{"formula": "diamond cubic Si", "sg": "Fd-3m", "case": "interstitial C, neutral", "xc": "DFT (PBEsol)", "remark": "rough, as its electronic state depends on the k-points; rough, as it relaxed to another structure than r2SCAN's; that move may be an artifact of one k-point; rough, as its distortion may be an artifact of one k-point", "nearest-neighbor C–Si distance [angstrom]": 1.76, "bond-stretching force constant k between C and its nearest Si neighbor [eV/Å²]": 21.0, "carbon–silicon separation for the 2nd to 3rd closest neighbouring silicon atoms [angstrom]": 1.82, "C–Si stretching force constant for the 2nd to 3rd nearest Si atoms [eV/Å²]": 14.9, "distance between C and its 4th closest Si neighbour [angstrom]": 3.07, "bond-stretching force constant k between C and its 4th closest Si atom [eV/Å²]": 0.5}